Computed values

crystal  symmetry  case  observed  theory  remark  result
ThS  Fm-3m  (110) surface, 6.0 Å film  -  DFT-LDA  -  surface energy 1.53 J/m²
H₄MnO₂Cl₂  C2/m, No. 12  -  -  RPBE  -  magnetic moment 0.56 μB per atom
SnSi₃Ge₄  P-43m, No. 215  neutral antisite tin on the silicon sublattice, 32-atom supercell  -  HSE06@PBE  -  computed widest gap near the Fermi level 0.751 eV; computed gap between filled and empty levels 0.751 eV
Ag₄AlIn₃Te₈  C2, No. 5  -  -  r²SCAN  -  formation energy -0.39 eV per atom
SnO₂ (tin dioxide)  P3₁21, No. 152  -  SnO2 (P42/mnm): band gap = 3.6 eV (bulk)  HSE  -  computed smallest direct gap 3.375 eV
Cd₂ZnS₃  I-4m2, No. 119  (100) face, d_slab = 8.1 Å  -  r2SCAN+D3(BJ)  -  electron affinity 4.05 eV
In₃P₂As  P3m1, No. 156  (11-20) face, d_slab = 8.3 Å  -  GGA-PBEsol  doubtful: it includes the strain energy of another functional's geometry  surface energy 0.63 J/m²
CdPb₃Se₄  Pm-3m, No. 221  -  -  optB88-vdW  doubtful  density of states within about 0.4 eV of the Fermi level 0.121 states/eV per atom
LuYTa2O8  C2  N substituting for O (site 1 of 4), 6.25% N  -  r²SCAN  -  lattice constant a 6.950 Å; lattice constant b 10.93 Å; lattice constant c 5.027 Å; mean distance from the doped site to its nearest neighbour 1.993 Å; change in volume per atom 0.732 %
cubic aluminum phosphide  -  -  smallest direct gap = 3.6 eV (298 K)  GGA-PBE  -  computed smallest direct gap 3.086 eV
K2Au3  Immm  (100) surface, 9.7 Å film  -  GGA-PBEsol  -  surface energy 0.45 J/m²
Li4NH  I41/a  (110) surface, 6.8 Å film  -  RPBE  -  electron affinity 1.16 eV
Ge₅Si  Cm, No. 8  neutral germanium vacancy (next to 2 Ge and 2 Si), in the silicon-rich limit, using a cell of 30 atoms  -  GGA-PBEsol  -  formation energy 2.97 eV
wurtzite magnesium oxide  -  (11-20) face, d_slab = 5.0 Å  MgO (Fm-3m): electron affinity = 1 eV  revPBE+D3(BJ)  -  electron affinity 2.29 eV
AlN  Fm-3m  -  AlN (wurtzite, P63mc): band gap = 6.2 eV (300 K, direct)  r2SCAN+D3(BJ)  -  computed band gap 5.47 eV
rocksalt cadmium oxide  -  -  -  PBE+D3  -  shear modulus (Hill average) 43.51 GPa; Young's modulus (Hill average) 116.8 GPa; elastic constant C11 181.5 GPa; elastic constant C12 95.03 GPa; elastic constant C44 43.69 GPa; Poisson's ratio (Hill average) 0.343
Mg₅Hg₃  P6₃/mcm, No. 193  -  -  r²SCAN  -  density of states within about 0.4 eV of the Fermi level 0.281 states/eV per atom
Zr2S3Se  P3m1  neutral S vacancy (site 3 of 3), 54-atom cell, from the pure elements  -  PBE+D3(BJ)  doubtful  formation energy 3.38 eV
Ta₂O₅ (tantalum pentoxide)  Pmmn, No. 59  (010) face, d_slab = 19.5 Å  -  HSE06@PBE  -  ionization energy 6.81 eV
CdFeO₂  R-3m, No. 166  neutral cadmium vacancy, 28-atom supercell  -  GGA-PBE  -  density of states within about 0.4 eV of the Fermi level 0.469 states/eV per atom; spin polarisation near the Fermi level -92.61 %; net spin moment of the cell 30.24 μB; largest spin moment on one atom 3.760 μB
vacancy-ordered double perovskite cesium hexachlorostannate  -  (111) face, d_slab = 12.4 Å  -  HSE06@PBE  -  ionization energy 7.81 eV
2H-SiC  P63mc  (10-10) surface, 13.4 Å film, hydrogen-capped  -  rSCAN  doubtful: it includes the strain energy of another functional's geometry  surface energy relative to the bulk and H2 molecules -0.038 J/m²
In2AlSbAs2  I-4m2  neutral Al vacancy, under -3% of biaxial strain in the (001) plane (on the ordered crystal's own axes), 30-atom cell  -  GGA-PBE  doubtful  net spin moment of the cell 0.000 μB; largest spin moment on one atom 0.000 μB
Cs₂NaYF₆ (cesium sodium yttrium fluoride)  Fm-3m, No. 225  -  -  GGA-PBEsol  -  computed widest gap near the Fermi level 6.708 eV; computed gap between filled and empty levels 6.708 eV